Q: What does r2SCAN give for Hf3Fe2Au in P4/mmm?
A: The Hf–Fe nearest-neighbor distance is 2.70 Å and the Hf–Au nearest-neighbor distance is 2.96 Å.

Task: estimate the r2SCAN result for PtAlO2 in P63/mmc.
Answer: R at λ = 450 nm 32 %, R at λ = 550 nm 28 %, R at λ = 633 nm 40 % and R at λ = 650 nm 42 %

Task: estimate the r2SCAN result for Au1 Co2 Hf3 in P4/mmm.
Answer: elastic stiffness constant C11 211 GPa, elastic stiffness constant C12 108 GPa, elastic stiffness constant C13 129 GPa, elastic stiffness constant C33 212 GPa, elastic stiffness constant C44 74.9 GPa and elastic stiffness constant C66 63.0 GPa

Q: What does r2SCAN give for Mn1 Ni1 Zn2 in I4/mmm?
A: The spectral width of the hyperbolic regime is 0.00 eV and the average interband dielectric loss factor ε″ over the 800–2500 nm band is 17.

Q: What does r2SCAN+U give for TlCeIn2I6 in R3?
A: The size of the spin moment per cerium atom with spin-orbit interaction included is 1.02 μ_B and the net spin moment μS from a spin-orbit calculation is 0.99 μB per formula unit.

Q: What does r2SCAN+rVV10 give for Rh2 Sb3 Sr3 in Cmcm?
A: The interband part of Im ε(ω) at a photon energy of 0.5 eV is 35, the interband part of Im ε(ω) at a photon energy of 0.75 eV is 19, the interband part of Im ε(ω) at a photon energy of 1 eV is 15, the interband part of Im ε(ω) at a photon energy of 1.25 eV is 13, the interband part of Im ε(ω) at a photon energy of 1.5 eV is 16 and the interband part of Im ε(ω) at a photon energy of 2 eV is 8.7.

Q: What does r2SCAN give for Ag1 Co1 H6 Na2 in P-3m1?
A: The Co 3d orbital occupancy per atom is 8.0, the VBM-referenced center of mass of the occupied Co 3d partial DOS is -0.78 eV, the Ag 4d orbital occupancy per atom is 9.8, the VBM-referenced center of mass of the occupied Ag 4d partial DOS is -3.15 eV, the H 1s orbital occupancy per atom is 1.3 and the VBM-referenced center of mass of the occupied H 1s partial DOS is -3.22 eV.

Q: What does r2SCAN give for Ba1 Ca2 Pd9 in R-3m?
A: The elastic stiffness constant C11 is 160 GPa, the elastic stiffness constant C12 is 87.0 GPa, the elastic stiffness constant C13 is 77.5 GPa, the elastic stiffness constant C33 is 175 GPa, the elastic stiffness constant C44 is 35.7 GPa and the elastic stiffness constant C14 is 8.7 GPa.